Mn2CrO6 (P42/mnm) was studied in DFT (PBE), where its formation energy per atom equals -1.7 eV per atom.

MnZrBr6 (P-31c) was studied in r2SCAN+U+rVV10, where its magnetic moment per atom equals 0.0 μB per atom.

AgCuF4 (P-1) was studied in DFT (r2SCAN), where its formation energy per atom equals -1.6 eV per atom.

Mn3SeS2 (P-62m) was studied in DFT (r2SCAN), where its largest atomic magnetic moment equals 4.25 μB, its μ_0M equals 0.00 T and its magnetic energy difference ΔE = E_other − E_FM (lowest-energy other order) equals -206 meV per magnetic atom.

Within r2SCAN+U, Cs2NiPdF6 (R3m) is found to have a theoretical direct gap E_g^dir of 2.24 eV.

Within r2SCAN+U, NaCaCrF6 (P6_322) is found to have a theoretical band gap E_g of 4.2 eV.

Within DFT (r2SCAN), MgAl6P6Te (P6_3) is found to have a decomposition energy ΔE_d (compound minus competing phases) of 74 meV atom⁻¹.

Within HSEsol, RaSrI4 (P2_1/m) is found to have a theoretical direct gap E_g^dir of 4.20 eV, a mass density of 5.55 g/cm^3 and a decomposition energy ΔE_d (compound minus competing phases) of 19 meV atom⁻¹.

Within DFT (r2SCAN), Hf4Co2In4Sn (P2/m) is found to have a volume per atom of 20 Å³ per atom.

PbBiTh4N4 (Cmmm) was studied in r2SCAN+rVV10, where its volume per atom equals 23 Å³ per atom.

Within hybrid DFT (HSE06), Cd3CrTe4 (I-42m) is found to have a theoretical band gap E_g of 0.0 eV.

Yb2U7O3N6 (I4/mmm) was studied in DFT (r2SCAN), where its mass density equals 13.71 g/cm^3, its decomposition energy ΔE_d (compound minus competing phases) equals 43 meV atom⁻¹, its atomization energy per atom equals 6.40 eV per atom and its D(E_F) equals 0.73 per eV per atom.

Zr3MoO8 (I-42m) was studied in hybrid DFT (HSE06), where its theoretical band gap E_g equals 3.2 eV.

Ag2HgO2 (I41/a) was studied in DFT (r2SCAN), where its magnetic moment per atom equals 0.0 μB per atom.

Within an optimally tuned hybrid (PBE-based), Li3VO4 (Pmn21) is found to have a theoretical E_g,dir − E_g,fund (OT hybrid functional) of 0.07 eV, an optimally tuned short-range exact-exchange fraction of 25.9 % and a Wannier function spread (tuning orbital) of 1.00 Å².

orthorhombic Al2W3O12 was studied in hybrid DFT (HSE06), where its theoretical direct gap E_g^dir equals 6.25 eV, its mass density equals 5.00 g/cm^3 and its decomposition energy ΔE_d (compound minus competing phases) equals -11 meV atom⁻¹. Experimentally, Al2W3O12 (Pbcn) has a density of 5080 kg/m³.

Within hybrid DFT (HSE06), Mg2PoTe (Pbam) is found to have a theoretical band gap E_g of 2.5 eV.

AgPd2SnSe4 (P-3m1) was studied in DFT (r2SCAN), where its volume per atom equals 21 Å³ per atom.

LuOs2Be4 (P4_2/mnm) was studied in DFT (r2SCAN), where its mass density equals 11.24 g/cm^3, its decomposition energy ΔE_d (compound minus competing phases) equals 308 meV atom⁻¹, its atomization energy per atom equals 5.13 eV per atom and its D(E_F) equals 0.31 per eV per atom.

Within hybrid DFT (HSE06), PdPtF8 (C2) is found to have a theoretical band gap E_g of 2.3 eV.

Within DFT (r2SCAN), Ba3SiO3 (I-42m) (gap: HSE06, wavelength: 808, thickness: 500) is found to have a theoretical E_P at the smallest direct gap of 0.85 eV.

Within r2SCAN+rVV10, TlGaSb2O8 (Imm2) is found to have a volume per atom of 12 Å³ per atom.

MgRh2B2 (C2/c) was studied in DFT (r2SCAN), where its mass density equals 5.83 g/cm^3, its decomposition energy ΔE_d (compound minus competing phases) equals 144 meV atom⁻¹, its atomization energy per atom equals 5.34 eV per atom and its D(E_F) equals 0.12 per eV per atom.

Within DFT (PBE), CsTl (I4/mmm) is found to have a volume per atom of 53 Å³ per atom.